Computed values

YTaO₄ (yttrium tantalate) (space group P-4m2); MACE-MPA-0+D3(BJ) (machine-learned potential); lowest optical phonon at the zone centre (negative if imaginary): -124.7 cm⁻¹
tetragonal barium titanate (space group P4mm), ε_biax = -1.2% in the (110) plane; PET-OMAD-S (machine-learned potential); energy relative to the unstrained cell: 3.197 meV/atom; mean in-plane stress, positive in tension: -3.391 GPa
PdFe₂Co (space group P-6m2); revPBE; calculated band gap: 0.00 eV
ZnSiN2 (space group P3m1), -0.75% biaxial strain in the (0001) plane; PBEsol; lattice constant a: 3.021 Å; lattice constant c: 5.228 Å; density: 4.882 g/cm³; mean distance to the nearest neighbour: 1.776 Å; shortest distance from Zn to its first shell of neighbours: 1.934 Å; longest distance from Zn to its first shell of neighbours: 2.079 Å
NiCu₃ (space group C2/m); PBEsol; volume: 11.0 Å³ per atom
ZrVN₂ (space group R-3m), at 4 gigapascals; r²SCAN; density of states within about 0.2 eV of the Fermi level: 0.477 states/eV per atom; mean Fermi velocity: 4.361 10⁵ m/s
Pt₄Pd₂Si₃ (space group Amm2); PBE; density of states within about 0.2 eV of the Fermi level: 0.232 states/eV per atom
PtCoB₂ (space group P2₁/m); SCAN; calculated band gap: 0.00 eV
InGaAl₂O₆ (space group R3), at 5 gigapascals; WC; hole mass (harmonic mean over directions): 1.706 m_e
In2Ga3P3As2 (space group Cm); HSE06@PBE; calculated band gap: 1.15 eV
hexagonal nickel selenide, ε_biax = +1% in the (11-20) plane; LDA; density of states within about 0.2 eV of the Fermi level: 0.598 states/eV per atom; energy relative to the unstrained cell: 1.363 meV/atom; mean in-plane stress, positive in tension: 1.635 GPa
TiSnS₄ (space group I-4), uniaxial [001] strain of -3%; LDA; energy relative to the unstrained cell: 1.516 meV/atom; uniaxial stress, positive in tension: -0.636 GPa
Nb3CP2 (space group R32); PBE; density of states within about 0.2 eV of the Fermi level: 0.682 states/eV per atom
BiSbSTe₂ (space group R3m), +2% (0001) biaxial strain, out-of-plane dimension fixed; r2SCAN+D4; electron effective mass: 0.24 electron masses
Bi₂STe₂, 2D sheet; PBE (remark: doubtful); hole mass (harmonic mean over directions): 0.614 m_e
HfSiC₂ (space group P6₃mc); PBE; calculated band gap: 1.07 eV